Calculated properties

| Compound | System | Theory | Remark | E_seg relative to a substitutional site in bulk MoSi2 (negative if bound) [eV] |
|---|---|---|---|---|
| As on the Si site at the (114)[1-10] symmetric tilt grain boundary in C11b MoSi2 | substitutional at a Si site 1.6 Å from the GB plane, one solute per 0.81 nm² | DFT-r2SCAN | not checked against measurements | -0.15 |